| crystal | space group | case | theory | remark | result | experiment |
|---|---|---|---|---|---|---|
| strontium lanthanum iron oxide (Sr3LaFe4O12) | Im-3m | neutral Va_O, 40-atom supercell, referenced to the pure elements | BEEF-vdW | doubtful: it includes the strain energy of another functional's geometry | ΔEf 2.4 eV | - |
| indium gallium antimonide (InGaSb2) | Pmc21 | - | HISS | - | calculated bandgap energy 0.6 eV | Ga0.5In0.5Sb (alloy, F-43m): band gap = 0.43 eV |
| intermetallic Co3AgCu3(11-20) | R3m | 3.8 Å thick film | r²SCAN | - | E_surf 1.8 J m⁻² | - |
| In5GaP4Sb2 | P3m1 | - | mBEEF | - | calculated energy gap between occupied and unoccupied states 0.000 eV | - |
| manganese iron boride (Mn3FeB4) | Pm | - | LDA | doubtful: it includes the strain energy of another functional's geometry | formation energy from the elements -0.5 eV atom⁻¹ | - |
| LuSBr | Pmmn | As substituting for S, 1 in 8 | r2SCAN+D3(BJ) | - | total magnetization of the cell 1 μB; largest local spin magnetic moment μ_spin 0.490 μB | - |
| intermetallic PdCuSn | P4/nmm | - | r²SCAN | - | volume 17 Å3/atom | - |
| rock-salt ZnO | Fm-3m | (110) surface, 7.6 Å film | HSE03 | - | calculated bandgap energy 0.9 eV | bulk ZnO (hexagonal): band gap = 3.3 eV (4 K, direct) |
| intermetallic Ca2Pt4Zn3Sn | P-4m2 | In_Zn (5-fold site), site fraction 1/12 | SOGGA | doubtful: it includes the strain energy of another functional's geometry | substitutional energy 0.1 eV | - |
| intermetallic Pt3Ni4(0 1 0) | Immm | 3.6 Å thick film | WC | - | average DOS within approximately ±0.2 eV of the Fermi level 1.839 states/eV per atom; spin polarization near EF -64.51 %; largest local spin magnetic moment μ_spin 0.840 μB | - |
| NbMo2CrN4 | P3m1 | O substituting for N (next to 6 Mo), 1 in 16 | LDA | doubtful: it includes the strain energy of another functional's geometry | substitutional energy -0.5 eV | - |
| intermetallic MgHf2Zr(1 1 0) | P4mm | 8.8 Å thick film | HSE | doubtful: it includes the strain energy of another functional's geometry | E_surf 1.6 J m⁻² | - |
| intermetallic LaRh4In6(1 0 0) | I-42m | 10.3 Å thick film | HSE | - | calculated bandgap energy 0.0 eV | - |
| CuInS2 | R3m | (11-20) surface, 9.7 Å film | HSE | - | E_vac − E_CBM 4.3 eV | CuInS2 (chalcopyrite, I-42d): electron affinity = 4.04 eV |
| Y2CBr2 | R-3m | two-dimensional crystal, 2-layer | HSE06+D3 | - | calculated bandgap energy 1.6 eV | - |
| IrSbAs | P21/c | (100) surface, 11.6 Å film | HSE | - | calculated direct band gap 0.510 eV | - |
| bismuth aluminum oxide (BiAlO3) | - | (100) slab, thickness: approx. 8 Å, indexing: ordered cell, substitution: Y for outermost Bi | HSE | - | calculated bandgap energy 3.9 eV | - |
| barium silver bismuth selenide (BaAgBiSe3) | P21/m | (0 1 0) facet, 8.5 Å thick film | HSE | - | calculated bandgap energy 2.1 eV | - |
| intermetallic ZrPd3 | Pm-3m | neutral Pd_Zr, 32 atoms/cell | r²SCAN | doubtful: the average over energy may be far from the value at the Fermi level itself, and can even change the other way | average DOS within approximately ±0.4 eV of the Fermi level 0.268 states/eV per atom | - |
| YCuSTe(1 0 0) | P21/c | 12.4 Å thick film | r2SCAN+rVV10 | - | E_vac − E_CBM 3.6 eV | - |
| Mg2HgSe3 | Cc | (010) surface, 6.4 Å film | rev-vdW-DF2 | - | E_vac − E_VBM 6.1 eV | - |
| intermetallic VWMoRu | F-43m | - | SevenNet-l3i5 (machine-learned potential) | - | formation energy from the elements -0.1 eV atom⁻¹ | - |
| magnesium tin zinc oxide (MgSn4ZnO6) | - | two-dimensional crystal | HSE | doubtful | E_vac − E_VBM 5.6 eV | - |
| Mg4Au2Sn | R-3m | - | GGA-PBEsol | - | average DOS within approximately ±0.2 eV of the Fermi level 0.336 states/eV per atom; Hill shear modulus 16.31 GPa; Hill-averaged Young's modulus 44.90 GPa; C11 97.70 GPa; C12 59.39 GPa; C13 41.37 GPa | - |
| intermetallic BaSr(10-10) | P-3m1 | 3.7 Å thick film | r²SCAN | - | ⟨dNN⟩ 4.330 Å; film thickness (nucleus to nucleus) 2.087 Å; minimum nearest-neighbour distance 4.253 Å | - |
| intermetallic Mg4Au6InHg | P2/m | - | r²SCAN | - | average bond length from Au to its 14 closest atoms 3.068 Å | - |
| intermetallic GdHg | - | (110) slab, thickness t ≈ 13 Å | r²SCAN | - | average DOS within approximately ±0.2 eV of the Fermi level 0.718 states/eV per atom; spin polarization near EF 23.88 %; largest local spin magnetic moment μ_spin 7.493 μB | - |
| intermetallic Ru2Ni3Al5(1 0 0) | Cmmm | 8.1 Å thick film | GGA-PBEsol | - | work function φ 4.9 eV | - |
| intermetallic HfGaAl(0 0 1) | P4/nmm | 14.0 Å thick film | r²SCAN | - | ⟨dNN⟩ 2.722 Å; film thickness (nucleus to nucleus) 11.91 Å; minimum nearest-neighbour distance 2.704 Å | - |
| Ga2GeO5 | Cmcm | - | r2SCAN+D3(BJ) | doubtful: it includes the strain energy of another functional's geometry | formation energy from the elements -2.0 eV atom⁻¹ | - |
| Y4Bi3PS4 | I-42m | - | SG4 | - | volume 23 Å3/atom | - |
| Ba6Au3Sb2As | Immm | - | GGA-PBEsol | - | compression modulus 38 GPa | - |